DFT results

inward H diffusion at the δ-Ni2Si(100) surface with Ni termination, axes b < a < c, the most weakly bound atom of an adsorbed layer of 9.6 H atoms/nm² (5 per cell), with the others left on the surface, from its most stable site on the surface to that up to 2.15 Å deep, no tunneling; BEEF-vdW + harmonic transition-state theory on rescaled rev-vdW-DF2 geometries and vibrations (remark: not checked against measurements; metastable, as a structure with two adatoms bonded lies lower); decimal logarithm of the rate constant k in reciprocal seconds at 200 °C: 0.5; decimal logarithm of the rate constant k in reciprocal seconds at 300 °C: 2.7; decimal logarithm of the rate constant k in reciprocal seconds at 400 °C: 4.3
N diffusion into the stepped Ir(211) surface, most weakly bound N adatom at a coverage of 9.6 atoms/nm² (7 per cell), the rest remaining adsorbed, from its most stable surface site to its most stable subsurface site within 2.15 Å of the surface; rev-vdW-DF2 + harmonic transition-state theory (remark: not checked against measurements; metastable, as a structure with two adatoms bonded lies lower); decimal logarithm of the rate constant k in reciprocal seconds at 200 °C: -3.7; decimal logarithm of the rate constant k in reciprocal seconds at 300 °C: -0.8; decimal logarithm of the rate constant k in reciprocal seconds at 400 °C: 1.3
La2Si2O7 glass, reaction Si-O + H2 → Si-H + H-O of one molecule with one Si-O bond, at one typical 1.61 Å bond of the attacked SiO4 unit, leaving O shared by 1 Si and 2 La, its other bonds at 95° and 139° to this one; transition-state theory on r2SCAN+rVV10 (remark: not checked against measurements; a learned potential made the glass; other bonds change too; the search is unsure in glasses with a metal; includes the molecule's move from another atom, where it may react more easily; the attacked bond doesn't fully break; no tunnelling or back reaction); lg k at 400 °C (rate constant k in s⁻¹, reactant molecule already beside the bond): -4.1; lg k at 900 °C (rate constant k in s⁻¹, reactant molecule already beside the bond): 3.0
Hf2Si2O5N2 glass, reaction Si-O + NH3 → Si-NH2 + H-O of one molecule with one Si-O bond, at one 1.61 Å bond picked for a low product, with the attacked Si bonded to 3 O and 1 N, and the leaving O to 1 Si and 1 Hf at an angle of 97° to the bond; transition-state theory on r2SCAN+rVV10 (remark: not checked against measurements; a learned potential made the glass; other bonds change too; may be several orders of magnitude too high; the search is unsure in glasses with a metal; the highest of 2 saddles; includes the molecule's move from another atom, where it may react more easily; no tunnelling or back reaction); lg k at 25 °C (rate constant k in s⁻¹, reactant molecule already beside the bond): -7.8
inward diffusion of N at the ferromagnetic Co(0001) surface, weakest-bound of 5 N adatoms per supercell (10.5 atoms/nm²), from its preferred subsurface site in the top 2.15 Å to its preferred site 2.15 to 4.3 Å below the surface, others still adsorbed; BEEF-vdW + harmonic transition-state theory on rescaled rev-vdW-DF2 geometries and vibrations (remark: not checked against measurements; metastable, as a structure with another adatom moved lies lower); decimal logarithm of the rate constant k in reciprocal seconds at 200 °C: -0.8; decimal logarithm of the rate constant k in reciprocal seconds at 300 °C: 1.6; decimal logarithm of the rate constant k in reciprocal seconds at 400 °C: 3.3
S diffusion into the Si-terminated PtSi(011) surface, b < a < c convention, S at 1.3 atoms/nm², from its ground-state adsorption site into its ground-state site within 2.37 Å; BEEF-vdW + harmonic transition-state theory on rescaled rev-vdW-DF2 geometries and vibrations (remark: not checked against measurements; the saddle leads to a state with a displaced host atom); decimal logarithm of the rate constant k in reciprocal seconds at 200 °C: -30.5; decimal logarithm of the rate constant k in reciprocal seconds at 300 °C: -23.1; decimal logarithm of the rate constant k in reciprocal seconds at 400 °C: -17.9
outward H diffusion at Al-terminated θ-CuAl2(001), H coverage 1.4 atoms/nm², from the most stable site at 2.15–5 Å depth to the most stable subsurface site up to 2.15 Å deep, tunneling neglected; RPBE + harmonic transition-state theory on rescaled rev-vdW-DF2 geometries and vibrations (remark: not checked against measurements); decimal logarithm of the rate constant k in reciprocal seconds at 200 °C: 10.3; decimal logarithm of the rate constant k in reciprocal seconds at 300 °C: 10.8; decimal logarithm of the rate constant k in reciprocal seconds at 400 °C: 11.2
Nb2O5 glass, reaction Nb-O + CH3OH → Nb-OCH3 + H-O of one molecule with one Nb-O bond, one scissile bond of 2.05 Å selected for a low-lying transition state, with 6 O around the target Nb and 2 Nb around the leaving O, whose other bond is at 135° to it; transition-state theory on r2SCAN+rVV10 (remark: not checked against measurements; a learned potential made the glass; the search is unsure in glasses with a metal; the attacked bond doesn't fully break; no tunnelling or back reaction); lg k at 400 °C (rate constant k in s⁻¹, reactant molecule already beside the bond): 5.7; log₁₀ k_eff (effective rate per bond in s⁻¹, equilibrium with 1 bar gas, 400 °C): 2.4; lg k at 900 °C (rate constant k in s⁻¹, reactant molecule already beside the bond): 8.8; log₁₀ k_eff (effective rate per bond in s⁻¹, equilibrium with 1 bar gas, 900 °C): 3.0